Simulation summary

| formula | space group | system | functional | result |
|---|---|---|---|---|
| Rh2CuNiAl2 | Cmcm | - | PET-OMat-S (machine-learned potential) | highest Γ-point phonon frequency of the simulation cell 400.6 cm⁻¹; total energy with respect to the Fmm2-ordered phase -9.525 meV atom⁻¹ |
| Lu2Pt3PdGa2 | No. 156 | - | hybrid DFT (HSE06) | electronic density of states near the Fermi level (within about 0.2 eV) 0.424 states/eV per atom |
| TaVAl6 | No. 38 | - | PET-OMAD-S (machine-learned potential) | shear sound speed (polycrystalline) 4.063 km s⁻¹; Θ_D (elastic) 541.8 K |
| C3F6 | No. 2 | - | HSE06+D3(BJ) | average volume per atom 14 Å³ per atom |
| Co4Ni3Cu | No. 10 | +2% uniaxial strain along [010] | optPBE-vdW | calculated VBM–CBM gap 0.0 eV |
| Zr2Nb2B3 | No. 12 | - | DFT (r2SCAN) | ΔH_f -0.5 eV per atom |
| sodium octafluorotantalate | No. 15 | +2% biaxial strain in the (100) plane | DFT (r2SCAN) | longest F–neighbour distance in the first coordination sphere 2.542 angstrom; out-of-plane strain normal to (100) -1.432 % |
| YMnRuGe2 | No. 119 | - | PBEsol+DMFT | highest long-lived on-site d-electron moment in the paramagnetic (PM) phase 2.755 Bohr magnetons; largest instantaneous d-shell magnetic moment 3.092 Bohr magnetons |
| hexagonal tripotassium bismuthide | No. 194 | at 2 GPa | HSE06@PBE | calculated min. direct gap 0.857 eV |
| Hf3ZnO | Cmcm | on the lattice of Hf3NiO | DFT (r2SCAN) | average nearest-neighbor distance ⟨d_NN⟩ 2.324 angstrom; average Zn-site bond length (6 nearest neighbors) 2.720 angstrom |
| LiHgPS4 | No. 82 | - | r²SCANh | calculated min. direct gap 3.475 eV |
| CrPd5Te | No. 123 | - | DFT (r2SCAN) | a 3.977 angstrom; lattice parameter c 7.484 angstrom; density 9.986 g/cm3; average nearest-neighbor distance ⟨d_NN⟩ 2.710 angstrom |
| In2Ga2Al2AsN5 | No. 5 | - | PET-MAD-S 1.6 (machine-learned potential) | Voigt–Reuss–Hill shear modulus 73.78 GPa; VRH Young's modulus 189.6 GPa; Voigt-Reuss-Hill Poisson ratio ν_VRH 0.285; theoretical Vickers hardness (H_v, empirical model) 11.14 GPa; polycrystalline longitudinal elastic wave velocity v_l 6.584 km s⁻¹; shear sound speed (polycrystalline) 3.610 km s⁻¹ |
| Ca3HfSnO7 | No. 107 | - | DD-RSH-CAM | calculated min. direct gap 6.471 eV |
| Zn2Gd | No. 227 | - | WC | magnetization M 0.0 Bohr magnetons per atom |
| TaPt7 | No. 12 | - | DFT-PBEsol | electronic density of states near the Fermi level (within about 0.2 eV) 0.751 states/eV per atom |